Q: What does r2SCAN on HSE06 geometries give for the complex formed by F on the O site and the O vacancy (F_O–V_O) in m-zirconium oxide (charge 0, spin 1/2, on the O site with 4 Zr at a mean 2.21 Å and the O site with 3 Zr at a mean 2.09 Å, about C1 symmetry, nucleus: Zr with 6 O at 2.04 to 2.31 Å, 3.33 Å from the atom with the most spin) (remark: not checked against measurements)?
A: The ⁹¹Zr quadrupole coupling constant CQ is -22.8 MHz.

Q: What does DD-PBE0 on HSE06 geometries give for the Zr vacancy (V_Zr) in hafnium zirconate (Pc, #7) (polar orthorhombic phase, Hf and Zr in alternate (001) planes, charge -3, spin 1/2, about C1 symmetry, nucleus: Zr with 7 O at 2.03 to 2.28 Å, 3.2 Å from the atom with the most spin) (remark: this charge is never the stable one)?
A: The ⁹¹Zr quadrupole coupling constant CQ is -20.1 MHz and the atomic spin population (Voronoi partitioning) is -0.003 electrons.